First-principles data

When Ba2NpN3 [Cmme] is calculated with r²SCAN, the nearest neighbours (Np–N) is 1.96 Å and the nearest neighbours (Ba–N) is 2.83 Å. We ran r2SCAN+rVV10 on monoclinic In2Sn2Se5 [C2/m, no. 12] and found that its nearest neighbours (In–Se) is 2.51 Å and its nearest neighbours (Sn–Se) is 2.79 Å. When tetragonal Mg4ZrPt5 [P4/mmm, no. 123] is calculated with r²SCAN, the nearest neighbours (Mg–Pt) is 2.72 Å and the nearest neighbours (Zr–Pt) is 2.87 Å. We ran r²SCAN on tetragonal Ca2ScPt7Ge3 [I-4m2, no. 119] and found that its nearest neighbours (Pt–Ge) is 2.43 Å, its nearest neighbours (Pt–Pt) is 2.84 Å, its nearest neighbours (Sc–Pt) is 2.84 Å and its nearest neighbours (Ca–Pt) is 3.10 Å. We ran r²SCAN on orthorhombic ordered Zr0.25Ti0.75Ru [Pmmm, no. 47] and found that its nearest neighbours (Ti–Ru) is 2.63 Å and its nearest neighbours (Zr–Ru) is 2.70 Å. When monoclinic SnPO4 [C2/m, no. 12] is calculated with r²SCAN, the nearest neighbours (P–O) is 1.50 Å and the nearest neighbours (Sn–O) is 2.00 Å. When tetragonal Ba3Ge2 [P4/mbm, no. 127] is calculated with r²SCAN, the nearest neighbours (Ge–Ge) is 2.52 Å and the nearest neighbours (Ba–Ge) is 3.45 Å. When Eu3Ge2As4 [P21/c] is calculated with r2SCAN+rVV10, the nearest neighbours (Ge–As) is 2.42 Å and the nearest neighbours (Eu–As) is 3.03 Å. We ran r2SCAN+rVV10 on cubic (NH4)2PuCl6 [Fm-3m, no. 225] and found that its nearest neighbours (N–H) is 1.03 Å and its nearest neighbours (Pu–Cl) is 2.58 Å. We ran r²SCAN on GdCoSnH2 [P63/mmc] and found that its nearest neighbours (Co–H) is 1.58 Å, its nearest neighbours (Co–Sn) is 2.49 Å and its nearest neighbours (Gd–H) is 2.54 Å. When orthorhombic Ca2Pd2Zn [Immm, no. 71] is calculated with r²SCAN, the nearest neighbours (Pd–Zn) is 2.58 Å and the nearest neighbours (Ca–Pd) is 3.01 Å. We ran r²SCAN on orthorhombic Pd2PtSe4 [Imma, no. 74] and found that its nearest neighbours (Pd–Se) is 2.47 Å and its nearest neighbours (Pt–Se) is 2.52 Å. When KNaB12H12 [P1] is calculated with r²SCAN, the nearest neighbours (B–H) is 1.19 Å, the nearest neighbours (Na–H) is 2.19 Å and the nearest neighbours (K–H) is 2.54 Å. We ran r²SCAN on hexagonal TiV2 [P63/mmc, no. 194] and found that its nearest neighbours (V–V) is 2.48 Å and its nearest neighbours (Ti–V) is 2.85 Å. We ran r²SCAN on MoCr2Pt9 [P4/mmm] and found that its nearest neighbours (Cr–Pt) is 2.73 Å, its nearest neighbours (Mo–Pt) is 2.75 Å and its nearest neighbours (Pt–Pt) is 2.75 Å. When orthorhombic Ca2MnS3 [Pnma, no. 62] is calculated with r²SCAN, the nearest neighbours (Mn–S) is 2.37 Å and the nearest neighbours (Ca–S) is 2.82 Å. We ran r²SCAN on hexagonal YZnGa [P-6m2, no. 187] and found that its nearest neighbours (Zn–Ga) is 2.51 Å and its nearest neighbours (Y–Ga) is 3.11 Å. We ran r2SCAN+U on RaSrCu3AmO7 [Pmm2] and found that its nearest neighbours (Cu–O) is 1.85 Å, its nearest neighbours (Am–O) is 2.38 Å, its nearest neighbours (Sr–O) is 2.68 Å and its nearest neighbours (Ra–O) is 2.75 Å. When monoclinic Sr2PtAgZn6 [C2/m, no. 12] is calculated with r²SCAN, the nearest neighbours (Zn–Zn) is 2.54 Å, the nearest neighbours (Pt–Zn) is 2.55 Å, the nearest neighbours (Ag–Zn) is 2.61 Å and the nearest neighbours (Sr–Zn) is 3.22 Å. We ran r²SCAN on rhombohedral K3MnCrO8 [R3m, no. 160] and found that its nearest neighbours (Mn–O) is 1.59 Å, its nearest neighbours (Cr–O) is 1.64 Å and its nearest neighbours (K–O) is 2.67 Å. When C9H14F5PSe [P-1] is calculated with r2SCAN+rVV10, the nearest neighbours (C–H) is 1.09 Å, the nearest neighbours (C–C) is 1.34 Å, the nearest neighbours (C–F) is 1.34 Å, the nearest neighbours (C–P) is 1.84 Å and the nearest neighbours (P–Se) is 2.10 Å. When Cs3Pr2NdSe6 [C2/m] is calculated with r2SCAN+rVV10, the nearest neighbours (Nd–Se) is 2.98 Å, the nearest neighbours (Pr–Se) is 3.00 Å and the nearest neighbours (Cs–Se) is 3.59 Å. When tetragonal YNbSi [I4/mmm, no. 139] is calculated with r²SCAN, the nearest neighbours (Nb–Si) is 2.76 Å and the nearest neighbours (Y–Si) is 2.94 Å. When MgAg6Ga4 [P-6m2] is calculated with r²SCAN, the nearest neighbours (Ag–Ga) is 2.68 Å and the nearest neighbours (Mg–Mg) is 2.92 Å. When Hf4MnPd15 [P4/mmm] is calculated with r²SCAN, the nearest neighbours (Hf–Pd) is 2.73 Å, the nearest neighbours (Mn–Pd) is 2.80 Å and the nearest neighbours (Pd–Pd) is 2.80 Å. We ran r2SCAN+rVV10 on rhombohedral BaCaIrGa [R3m, no. 160] and found that its nearest neighbours (Ir–Ga) is 2.49 Å, its nearest neighbours (Ca–Ga) is 3.06 Å and its nearest neighbours (Ba–Ir) is 3.33 Å. When LaAuSb [P3m1] is calculated with r2SCAN+rVV10, the nearest neighbours (Au–Sb) is 2.72 Å and the nearest neighbours (La–Au) is 3.17 Å. When rhombohedral Na7Ta(SO4)6 [R-3, no. 148] is calculated with r²SCAN, the nearest neighbours (S–O) is 1.45 Å, the nearest neighbours (Ta–O) is 1.96 Å and the nearest neighbours (Na–O) is 2.32 Å. We ran r2SCAN+U on orthorhombic LiNiPaO4 [Imma, no. 74] and found that its nearest neighbours (Li–O) is 1.90 Å, its nearest neighbours (Pa–O) is 2.09 Å and its nearest neighbours (Ni–O) is 2.11 Å. We ran r²SCAN on Li2Zr2CoIrSn2 [P-4m2] and found that its nearest neighbours (Co–Sn) is 2.72 Å, its nearest neighbours (Li–Sn) is 2.72 Å, its nearest neighbours (Li–Zr) is 2.73 Å and its nearest neighbours (Zr–Ir) is 2.78 Å. When monoclinic PbReO4F [C2/m, no. 12] is calculated with r2SCAN+rVV10, the nearest neighbours (Re–O) is 1.71 Å and the nearest neighbours (Pb–F) is 2.26 Å. We ran r²SCAN on tetragonal Ta2Nb5Sn [I4/mmm, no. 139] and found that its nearest neighbours (Ta–Nb) is 2.82 Å, its nearest neighbours (Nb–Nb) is 2.93 Å and its nearest neighbours (Nb–Sn) is 2.93 Å.